Simulation summary

| Compound | Symmetry | Functional | Result |
|---|---|---|---|
| CsKB2Br8 | P-3 | r²SCAN+rVV10 shifted to the HSE06 gap | static refractive index n(0) 1.76; high-frequency dielectric constant ε∞ 3.11; 589 nm refractive index 1.79; Δn (long-wavelength limit) 0.015; Δn(589 nm) 0.016; νd 39 |
| Na₂ErBiS₄ | P2/m, no. 10 | r²SCAN shifted to the HSE06 gap | static refractive index n(0) 2.53; high-frequency dielectric constant ε∞ 6.39; 589 nm refractive index 2.72; Δn (long-wavelength limit) 0.193; Δn(589 nm) 0.253; νd 10 |
| BaYAgTe2Se | C2/m | r²SCAN+rVV10 shifted to the HSE06 gap | static refractive index n(0) 2.73; high-frequency dielectric constant ε∞ 7.43; 589 nm refractive index 3.09; Δn (long-wavelength limit) 0.049; Δn(589 nm) 0.123; threshold energy for direct absorption of 1 per micrometer 2.13 eV |
| K6Ge2O7 | P21/c | r²SCAN shifted to the HSE06 gap | static refractive index n(0) 1.60; high-frequency dielectric constant ε∞ 2.57; 589 nm refractive index 1.62; Δn (long-wavelength limit) 0.015; Δn(589 nm) 0.016; νd 44 |
| NaScTe₄ | P4/nbm, no. 125 | r²SCAN+rVV10 shifted to the HSE06 gap | static refractive index n(0) 3.49; high-frequency dielectric constant ε∞ 12.2; 589 nm refractive index 4.61; Δn (long-wavelength limit) 1.195; Δn(589 nm) 2.454; threshold energy for direct absorption of 1 per micrometer 1.60 eV |
| C17H13ClO6 | P-1 | r²SCAN+rVV10 shifted to the HSE06 gap | static refractive index n(0) 1.73; high-frequency dielectric constant ε∞ 3.00; 589 nm refractive index 1.76; Δn (long-wavelength limit) 0.172; Δn(589 nm) 0.191; νd 36 |
| AgAsSeO₆ | P312, no. 149 | r²SCAN shifted to the HSE06 gap | static refractive index n(0) 2.00; high-frequency dielectric constant ε∞ 3.99; 589 nm refractive index 2.08; Δn (long-wavelength limit) 0.043; Δn(589 nm) 0.047; threshold energy for direct absorption of 1 per micrometer 2.82 eV |
| C10H11ClO4S | P21 | r²SCAN+rVV10 shifted to the HSE06 gap | static refractive index n(0) 1.71; high-frequency dielectric constant ε∞ 2.93; 589 nm refractive index 1.74; Δn (long-wavelength limit) 0.059; Δn(589 nm) 0.061; νd 31 |